Task: estimate the r²SCAN+rVV10 result for InSe(0001) [P6₃/mmc]/tetragonal TbPO₄(100).
Answer: work of separation (WoS) 0.299 J/m², minimum interfacial distance 3.04 Å and interfacial dipole energy -0.0132 eV

Q: What does a dielectric-dependent hybrid+SOC give for the interface of BaHf₀.₅Ti₀.₅O₃ with BaHf₀.₅Sn₀.₅O₃ (substrate: Ba₀.₅Pb₀.₅Hf₀.₅Ti₀.₅O₃(001)) (remark: this method failed a lab check: barrier for electrons)?
A: The E_c(BaHf₀.₅Sn₀.₅O₃) - E_c(BaHf₀.₅Ti₀.₅O₃) is 2.15 eV.

Q: What does r²SCAN+rVV10 give for monoclinic MoO₂(010)/cubic InSb(100) (remark: this method failed a lab check: work of separation)?
A: The work of separation (WoS) is 0.561 J/m².

Task: estimate the r²SCAN+rVV10 result for cubic TiRe(110)/tetragonal AgInSe₂(110) (remark: this method failed a lab check: work of separation).
Answer: work of separation (WoS) 2.28 J/m²

Q: What does r²SCAN+rVV10 with HSE06 band edges give for F-43m GaP(110) on Fm-3m BaF2(111)?
A: The E_v(GaP) - E_v(BaF₂) is 5.09 eV and the E_c(GaP) - E_c(BaF₂) is -1.54 eV.

Q: What does r²SCAN+rVV10 give for Fm-3m Al(111) on Cmcm SrSn(010)?
A: The work of separation (WoS) is 1.00 J/m², the minimum interfacial distance is 3.08 Å and the junction contact potential is 2.03 eV.

Q: What does r²SCAN+rVV10 give for Fm-3m Ir(100) on Cmc21 K2Se3(010)?
A: The minimum interfacial distance is 2.44 Å and the interfacial dipole energy is 1.68 eV.

Q: What does r²SCAN+rVV10 with HSE06 band edges give for the orthorhombic Pd₇Se₄(010)/monoclinic ZrS₃(001) interface (remark: this method failed a lab check: a barrier's change between two metals on one substrate)?
A: The Schottky barrier Φ_n is 0.225 eV and the Schottky barrier Φ_p is 1.74 eV.

Task: estimate the r²SCAN+rVV10 result for trigonal Ni₂In₃(0001)/rhombohedral LaAlO₃(011̄2).
Answer: minimum interfacial distance 2.06 Å

Q: What does r²SCAN+rVV10 with HSE06 band edges give for tetragonal K₂PdCl₄(100)/orthorhombic YF₃(101)?
A: The E_v(K₂PdCl₄) - E_v(YF₃) is 4.52 eV and the E_c(K₂PdCl₄) - E_c(YF₃) is -2.74 eV.

Task: estimate the r2SCAN meta-GGA result for a Tl/Ge(110) Schottky contact.
Answer: interface energy 0.724 J/m²

Task: estimate the r²SCAN+rVV10 result for tetragonal TaNi₂(001)/cubic TiC(100).
Answer: work of separation (WoS) 4.56 J/m², minimum interfacial distance 1.87 Å and junction contact potential 0.682 eV

Q: What does r²SCAN+rVV10 give for hexagonal WS₂(0001)/cubic ZnSe(110)?
A: The work of separation (WoS) is 0.238 J/m², the minimum interfacial distance is 3.46 Å and the interfacial dipole energy is -0.0101 eV.

Task: estimate the r2SCAN meta-GGA result for Ni₄Cu₃Si (space group I4/mmm, tetragonal).
Answer: K_0 204 GPa

Task: estimate the r²SCAN+rVV10 result for rhombohedral Ni₃C(011̄2)/cubic HfRu(110).
Answer: work of separation (WoS) 4.43 J/m², minimum interfacial distance 2.33 Å and junction contact potential 0.157 eV

Task: estimate the r²SCAN+rVV10 result for rhombohedral PtCoO₂(0001)/tetragonal Na₄OI₂(001), coincidence cell 2 (remark: this method failed a lab check: work of separation).
Answer: work of separation (WoS) 1.20 J/m²

Q: What does r²SCAN+rVV10 give for cubic Pt(100)/hexagonal TaB₂(101̄2)?
A: The work of separation (WoS) is 5.28 J/m², the minimum interfacial distance is 2.11 Å and the junction contact potential is 1.67 eV.

Q: What does r²SCAN+rVV10 with HSE06 band edges give for P63/mmc La(0001) on R3c LiTaO3(11-20) (remark: this method failed a lab check: a barrier's change between two metals on one substrate)?
A: The Schottky barrier Φ_n is 0.515 eV and the Schottky barrier Φ_p is 4.73 eV.

Q: What does r²SCAN+rVV10 give for the YOBr/WSe₂ vdW heterojunction?
A: The binding energy E_b is 13.2 meV Å⁻², the d_interlayer is 3.57 Å and the interface dipole potential step is -0.0810 eV.

Task: estimate the r²SCAN+rVV10 with HSE06 band edges result for the tetragonal MoO₂(100)/rhombohedral Sr₃V₂O₈(0001) interface, coincidence cell 2 (remark: this method failed a lab check: a barrier's change between two metals on one substrate).
Answer: Schottky barrier Φ_n 4.45 eV and Schottky barrier Φ_p 0.779 eV

Task: estimate the HSE06+SOC result for Si0.71875Ge0.28125/Si0.65625Ge0.34375 on Si(001).
Answer: E_c(Si₀.₆₅₆₂₅Ge₀.₃₄₃₇₅) - E_c(Si₀.₇₁₈₇₅Ge₀.₂₈₁₂₅) 0.0254 eV, E_v(Si₀.₇₁₈₇₅Ge₀.₂₈₁₂₅) - E_v(Si₀.₆₅₆₂₅Ge₀.₃₄₃₇₅) -0.0647 eV, calculated band gap of Si₀.₇₁₈₇₅Ge₀.₂₈₁₂₅ 0.915 eV and calculated band gap of Si₀.₆₅₆₂₅Ge₀.₃₄₃₇₅ 0.875 eV

Task: estimate the r²SCAN+rVV10 result for Fm-3m Pd(100) on Cmce Bi2TeO6(010) (remark: this method failed a lab check: work of separation).
Answer: work of separation (WoS) 1.66 J/m²

Task: estimate the HSE06+SOC result for the interface of InAs with GaAsSb (Sb content 75%) (substrate: InP(001)).
Answer: E_c(GaAs₀.₂₅Sb₀.₇₅) - E_c(InAs) 0.790 eV, E_v(InAs) - E_v(GaAs₀.₂₅Sb₀.₇₅) -0.475 eV, calculated band gap of InAs 0.319 eV and calculated band gap of GaAs₀.₂₅Sb₀.₇₅ 0.634 eV

Task: estimate the r2SCAN meta-GGA result for ZnAlAsSe (space group R3m).
Answer: K_0 70 GPa